Computed values

| Crystal | Space group | System | Method | Remark | Result |
|---|---|---|---|---|---|
| ZrMoSi | Pnma, no. 62 | (001) face, 4.1 Å thick film | HSE03 | - | D(E) averaged from about 0.2 eV below to about 0.2 eV above EF 0.904 states/eV per atom |
| Sc2SbS | Pnma, no. 62 | (001) face, 13.1 Å thick film | DFT (r2SCAN) | - | average distance from each atom to its closest neighbor 2.577 angstrom; slab thickness between the outermost nuclei 12.20 angstrom; shortest interatomic contact 2.372 angstrom |
| RuCu2Al3 | P4/mmm | (101) surface, 14.2 Å film | DFT (PBEsol) | - | work function 4.5 eV |
| AuCu5 | Cmmm, no. 65 | (010) face, 11.0 Å thick film | DFT (r2SCAN) | - | average distance from each atom to its closest neighbor 2.572 angstrom; slab thickness between the outermost nuclei 9.219 angstrom; shortest interatomic contact 2.512 angstrom |
| NiCu3 | C2/m, no. 12 | He_i^{×}, supercell of 32 atoms | hybrid DFT (HSE06) | - | D(E) averaged from about 0.4 eV below to about 0.4 eV above EF 0.243 states/eV per atom |
| Pt2Co3Ni2Al7 | P2/m, no. 10 | - | TPSS | doubtful: it includes the strain energy of another functional's geometry | energy relative to the composition-weighted average of Pt2Ni5Al7 and Pt2Co5Al7 in their P2/m forms 10.18 meV/atom |
| Ca2Pt2In3Ga | Cm, no. 8 | Ta_Ca (next to 3 Ga, 7 In and 3 Pt), on 1 of 8 sublattice sites | DFT (r2SCAN) | - | ΔE_sub 3.0 eV |
| Al3B2As5 | R3m, no. 160 | Va_B^{×} (site 1 of 2), 70-atom supercell, elemental reference states | AM05 | doubtful: it includes the strain energy of another functional's geometry | defect formation energy 0.6 eV |
| SrV3O8 | C2/m, no. 12 | - | r2SCAN+SOC | - | D(E) averaged from about 0.4 eV below to about 0.4 eV above EF 0.141 states/eV per atom; maximum atom-resolved spin moment 0.896 Bohr magnetons; maximum absolute m_orb over all atomic sites 0.009 Bohr magnetons |
| IrSn2 | Fm-3m, no. 225 | Li_Sn, on 1 of 16 sublattice sites | hybrid DFT (HSE06) | - | ΔE_sub 0.4 eV |
| Ba4BiSe2 | I4_1/amd, no. 141 | I_Se, on 1 of 8 sublattice sites | vdW-DF2 | doubtful: it includes the strain energy of another functional's geometry | ΔE_sub 1.2 eV |
| SrScSb | P4/nmm, no. 129 | - | optB88-vdW | - | D(E) averaged from about 0.4 eV below to about 0.4 eV above EF 1.122 states/eV per atom |